First-principles data

## LiAlC (Pnma), carriers: electrons
full matrix elements in PBEsol, on HSE06's bands results
mobility of electrons from a full-matrix-element calculation: 1000 cm²/Vs

## MgBeSn2P4 (magnesium beryllium tin phosphide) (I-4)
full matrix elements in PBEsol, on HSE06's bands results
mobility of electrons from a full-matrix-element calculation: 530 cm²/Vs